Simulation summary

With r²SCAN, we obtain for the Ni-Pt-Zn compound NiPt3Zn4 in I4/mmm an enthalpy of formation of -0.53 eV atom⁻¹.
Calculations on V2O2(AsO4) in P212121 with r2SCAN+U yield an enthalpy of formation of -2.12 eV atom⁻¹.
With r2SCAN+U+rVV10, we obtain for K3CoBr6 in P21/c an enthalpy of formation of -1.30 eV atom⁻¹.
Calculations on Ni1 P1 Se3 in R-3 with r2SCAN+rVV10 yield an enthalpy of formation of -0.28 eV atom⁻¹.
With r²SCAN, we obtain for Mg2Ru2Ge in P4/mbm an enthalpy of formation of -0.24 eV atom⁻¹.
With r²SCAN, we obtain for the Ba-Ca-Mg compound BaCa2Mg in P4mm an enthalpy of formation of -0.02 eV atom⁻¹.
Calculations on the Ca-Pt-Sn compound CaPtSn4 in P21/m with r²SCAN yield an enthalpy of formation of -0.41 eV atom⁻¹.
Calculations on the potassium strontium aluminum phosphide K3Sr3AlP4 in P63mc with r2SCAN+rVV10 yield an enthalpy of formation of -0.98 eV atom⁻¹.
Calculations on the lead indium iodide PbIn2I8 in C2/m with r2SCAN+rVV10 yield an enthalpy of formation of -0.62 eV atom⁻¹.
With r²SCAN, we obtain for the strontium calcium americium oxide Sr2CaAmO6 in P21/c an enthalpy of formation of -2.88 eV atom⁻¹.
With r²SCAN, we obtain for PaP in Fm-3m an enthalpy of formation of -1.46 eV atom⁻¹.
Calculations on C15H12BrNO2S in P-1 with r2SCAN+rVV10 yield an enthalpy of formation of -0.12 eV atom⁻¹.
With r2SCAN+U, we obtain for the actinium copper cobalt oxide Ac2CuCoO6 in C2/m an enthalpy of formation of -2.46 eV atom⁻¹.
With r2SCAN+rVV10, we obtain for the cesium thallium silver iodide CsTl2AgI4 in Cmcm an enthalpy of formation of -0.86 eV atom⁻¹.
With r2SCAN+rVV10, we obtain for Au1 O2 Rb5 Te1 in P4/mmm an enthalpy of formation of -1.18 eV atom⁻¹.
With r2SCAN+rVV10, we obtain for C7H6ClN5Zn in Cc an enthalpy of formation of -0.09 eV atom⁻¹.
With r²SCAN, we obtain for the Ca-La-Mg compound CaLa14Mg in P4/mmm an enthalpy of formation of 0.00 eV atom⁻¹.
Calculations on the erbium cobalt silicide ErCoSi in Pnma with r²SCAN yield an enthalpy of formation of -0.72 eV atom⁻¹.
Calculations on the La-Ni-Cu compound La3Ni8Cu in R3m with r²SCAN yield an enthalpy of formation of -0.21 eV atom⁻¹.
With r²SCAN, we obtain for the potassium calcium cerium fluoride K2CaCeF8 in I-4m2 an enthalpy of formation of -3.77 eV atom⁻¹.
With r2SCAN+rVV10, we obtain for the thallium tin selenide TlSnSe3 in P-1 an enthalpy of formation of -0.39 eV atom⁻¹.
Calculations on the barium strontium chromium oxide BaSrCrO4 in P21/m with r2SCAN+U yield an enthalpy of formation of -2.74 eV atom⁻¹.
With r²SCAN, we obtain for the Cu-Al compound Cu3Al in Pm-3n an enthalpy of formation of -0.15 eV atom⁻¹. Experimentally, Cu3Al (phase not stated) has a formation enthalpy of -16.8 kcal/mol (298 K).
With r2SCAN+U, we obtain for NaCaCeF6 in P3 an enthalpy of formation of -4.08 eV atom⁻¹.